DFT results

compound & space group & system & theory & remark & result \\
\hline
Mg$_{4}$AlSb & R$\bar{3}$m & - & GGA-PBEsol & doubtful & density of states within about 0.2 eV of the Fermi level 0.239 states/eV per atom \\
PtPdGeSi & Pmc21 & on the lattice of PtNiGeSi & GGA-PBE & - & density of states within about 0.2 eV of the Fermi level 0.249 states/eV per atom \\
Zn$_{6}$P$_{3}$As & R$\bar{3}$m & - & RPBE & - & density of states within about 0.2 eV of the Fermi level 0.130 states/eV per atom \\
In & Pm$\bar{3}$m & - & DFT-LDA & - & density of states within about 0.2 eV of the Fermi level 0.515 states/eV per atom; mean Fermi velocity 13.72 10⁵ m/s; elastic constant C11 100.8 GPa; elastic constant C12 15.25 GPa; elastic constant C44 -5.02 GPa \\
Ti4CN3 & Cmmm & +2% biaxial strain in the (001) plane & GGA-PBEsol & - & density of states within about 0.2 eV of the Fermi level 0.359 states/eV per atom; energy relative to the unstrained cell 13.79 meV/atom; mean in-plane stress, positive in tension 11.54 GPa \\
Ba4BiSb & I4mm & -0.8% biaxial strain in the (001) plane & DFT-LDA & - & density of states within about 0.2 eV of the Fermi level 0.621 states/eV per atom; energy relative to the unstrained cell 0.755 meV/atom; mean in-plane stress, positive in tension -0.443 GPa \\
MoReTe$_{4}$ & P$\bar{6}$m2 & at 4 GPa & GGA-PBE & - & density of states within about 0.2 eV of the Fermi level 0.631 states/eV per atom \\
GeSi$_{3}$C$_{6}$ & R3m & - & DFT-LDA & - & density of states within about 0.2 eV of the Fermi level 0.172 states/eV per atom \\
PbSi$_{4}$ & R3m & - & GGA-PBEsol & - & density of states within about 0.2 eV of the Fermi level 0.148 states/eV per atom \\
Mn$_{3}$AlSi & Pm$\bar{3}$m & at 10 GPa & r²SCAN & - & density of states within about 0.2 eV of the Fermi level 0.469 states/eV per atom; spin polarisation near the Fermi level -44.40 %; largest spin moment on one atom 3.290 μB \\
InGa2SbBi2 & P3m1 & +1.5% biaxial strain in the (0001) plane, other dimensions held & vdW-DF-cx & - & density of states within about 0.2 eV of the Fermi level 0.079 states/eV per atom; energy relative to the unstrained cell 4.828 meV/atom; mean in-plane stress, positive in tension 1.401 GPa \\
ZrMoRu$_{2}$N$_{2}$ & P4mm & - & GGA-PBEsol & - & density of states within about 0.2 eV of the Fermi level 0.801 states/eV per atom \\